formula & space group & method & result & lab value \\
\hline
Be$_2$Mn & P6$_3$/mmc & r2SCAN & mass density 4.32 g cm⁻³; ΔE vs. competing phases -116 meV/atom; cohesive energy (E$_{coh}$) 3.85 eV per atom; Fermi-level density of states 0.19 per eV per atom & density = 4.494 g/cm³ (X-ray density) \\
Mo$_2$Cu$_2$O$_5$ & R$\bar{3}$m & r2SCAN & mass density 6.45 g cm⁻³; ΔE vs. competing phases 290 meV/atom; cohesive energy (E$_{coh}$) 5.05 eV per atom; Fermi-level density of states 0.36 per eV per atom & - \\
RuSi$_2$O$_7$ & P1 & r2SCAN+rVV10 & mass density 3.50 g cm⁻³; ΔE vs. competing phases 51 meV/atom; cohesive energy (E$_{coh}$) 5.79 eV per atom & - \\
Fe$_3$Ge$_2$Si & P6/mmm & r2SCAN & mass density 6.67 g cm⁻³; ΔE vs. competing phases 140 meV/atom; cohesive energy (E$_{coh}$) 4.41 eV per atom; Fermi-level density of states 0.59 per eV per atom & - \\
RuRhBiO$_6$ & C2 & r2SCAN+rVV10 & mass density 8.13 g cm⁻³; ΔE vs. competing phases 37 meV/atom; cohesive energy (E$_{coh}$) 4.71 eV per atom; Fermi-level density of states 0.21 per eV per atom & - \\
VCu$_3$S$_3$ & R$\bar{3}$ & r2SCAN+rVV10 & mass density 5.23 g cm⁻³; ΔE vs. competing phases 134 meV/atom; cohesive energy (E$_{coh}$) 4.32 eV per atom; Fermi-level density of states 0.47 per eV per atom & - \\
SnSb$_4$Se$_4$ & P$\bar{3}$m1 & optB86b-vdW & mass density 6.07 g cm⁻³; ΔE vs. competing phases 5 meV/atom; Fermi-level density of states 0.03 per eV per atom & - \\
Ti$_2$Li$_2$K$_3$F$_{11}$ & C2/m & r2SCAN+U & mass density 3.15 g cm⁻³; ΔE vs. competing phases 11 meV/atom & - \\
V$_3$Se$_5$ & P6$_3$/mmc & r2SCAN+rVV10 & mass density 5.65 g cm⁻³; ΔE vs. competing phases 128 meV/atom; cohesive energy (E$_{coh}$) 4.37 eV per atom; Fermi-level density of states 0.45 per eV per atom & - \\
BaTl$_2$Te$_2$O$_8$ & R$\bar{3}$m & r2SCAN & mass density 6.42 g cm⁻³; ΔE vs. competing phases 100 meV/atom; cohesive energy (E$_{coh}$) 3.92 eV per atom & - \\
Ge$_2$MoO$_7$ & P2$_1$/c & r2SCAN+rVV10 & mass density 5.73 g cm⁻³; ΔE vs. competing phases 49 meV/atom; cohesive energy (E$_{coh}$) 5.34 eV per atom & - \\
MoZr$_2$CuN$_4$ & C2 & r2SCAN & mass density 6.68 g cm⁻³; ΔE vs. competing phases 94 meV/atom; cohesive energy (E$_{coh}$) 6.13 eV per atom; Fermi-level density of states 0.10 per eV per atom & - \\
BiSmO$_4$ & P2$_1$/c & r2SCAN & mass density 8.49 g cm⁻³; ΔE vs. competing phases 46 meV/atom & - \\
Pt$_2$MoTi & Pmmn & r2SCAN & mass density 14.51 g cm⁻³; ΔE vs. competing phases 106 meV/atom; cohesive energy (E$_{coh}$) 6.05 eV per atom; Fermi-level density of states 0.48 per eV per atom & - \\
BiCo$_3$ & P$\bar{3}$ & r2SCAN+rVV10 & mass density 9.50 g cm⁻³; ΔE vs. competing phases 67 meV/atom; cohesive energy (E$_{coh}$) 4.31 eV per atom; Fermi-level density of states 0.56 per eV per atom & - \\
Ni$_2$CoB & Pnma & r2SCAN & mass density 8.40 g cm⁻³; ΔE vs. competing phases 55 meV/atom; cohesive energy (E$_{coh}$) 5.22 eV per atom; Fermi-level density of states 0.64 per eV per atom & - \\